| Formula | Space group | Functional | Result |
|---|---|---|---|
| Zr3Pd4Sb4 | I-42m | DFT (PBEsol) | lowest optical-branch frequency at the BZ center (negative for an imaginary mode) 92.93 1/cm |
| BeCd2Zn2Se5 | Imm2 | DFT (r2SCAN) | lowest optical-branch frequency at the BZ center (negative for an imaginary mode) 36.67 1/cm; mean electronic dielectric constant ε∞ 6.339; long-wavelength refractive index n∞ averaged over polarisation directions 2.518 |
| In3GaS3Se3 | R3 | SOGGA | lowest optical-branch frequency at the BZ center (negative for an imaginary mode) 49.38 1/cm |
| CaLa2GeN | P4/mmm | hybrid DFT (HSE06) | lowest optical-branch frequency at the BZ center (negative for an imaginary mode) 76.08 1/cm |
| In5NP4 | R3m | PET-OMAD-S+D3(BJ) (machine-learned potential) | lowest optical-branch frequency at the BZ center (negative for an imaginary mode) 35.25 1/cm |
| ZrV3CN3 | Amm2 | DFT (PBEsol) | lowest optical-branch frequency at the BZ center (negative for an imaginary mode) -58.20 1/cm |
| Ba2Ca2SiGeTe8 | Pm | DFT (r2SCAN) | lowest optical-branch frequency at the BZ center (negative for an imaginary mode) -47.10 1/cm |
| SnPtO4 | P2/m | AM05 | lowest optical-branch frequency at the BZ center (negative for an imaginary mode) 158.5 1/cm |